DFT results

## Pd₄CoCu₃O₈ [R3̄m]
DFT-r2SCAN results
theoretical band gap: 0.00 eV

## RhPt₈ [I4/mmm], uniaxially strained by -1.5% along [001]
HSEsol results
theoretical band gap: 0.00 eV

## Na₆AsPS₈ [Pm], ε = +2% along [001], all other strain components zero
PBE0 results
theoretical band gap: 4.13 eV

## NbB₂ [P6₃/mmc], at the lattice parameters of WB₂
DFT-PBEsol results
theoretical band gap: 0.00 eV
observed: unstrained NbB2 (phase not stated): band gap 0 eV (metallic, no gap)